compound & case & theory & remark & activation energy from the local Arrhenius slope for gaseous product desorption at 250 °C [eV] & log10 of the desorption rate constant of the gaseous product in s⁻¹ at 250 °C \\
\hline
a-HfO$_2$ with 6.7 F/nm² & reaction F* + MoOCl4 → Cl* + MoOFCl3, 1.19 nm² supercell, gas pressure 10 Pa & transition-state theory on optB88-vdW//r2SCAN+rVV10 & not checked against measurements; one patch of a glass that a learned potential made; the slab has a lower form; with estimated vibrations & 1.39 & 5.0 \\
amorphous SiO2 with 4.1 OH per nm² & reaction O-H* + Ir(MeCp)(chd) → O-Ir(chd)* + MeCpH (Ir(MeCp)(chd) = (1,3-cyclohexadiene)(methylcyclopentadienyl)iridium), 1.45 nm² cell, gas at 10 Pa & transition-state theory on HSE06-D3(BJ)//r2SCAN+rVV10 & not checked against measurements; one patch of a glass that a learned potential made; the slab has a lower form & 1.29 & 6.3 \\